Simulation summary

SrPdPtO6 (space group P312) | r²SCAN shifted to the HSE06 gap | refractive index at 589 nm (across c): 0.28 | refractive index at 589 nm (along c): 1.81
CdRhF6 (space group R-3) | r²SCAN shifted to the HSE06 gap | refractive index at 589 nm (across c): 1.81 | refractive index at 589 nm (along c): 1.96
Na3ErTm2S6 (space group C2/m) | r²SCAN shifted to the HSE06 gap | refractive index at 589 nm (perpendicular to the ab plane): 2.21 | refractive index at 589 nm (along b): 2.35 | refractive index at 589 nm (along a): 2.35
Ca2Mg5Si8O22(OH)2 (space group C2/m) | r²SCAN shifted to the HSE06 gap | refractive index at 589 nm (at 38° from c): 1.60 | refractive index at 589 nm (along b): 1.61 | refractive index at 589 nm (at 23° from a): 1.62 [measured: refractive index 1.61 (tremolite, at 589 nm, single value)]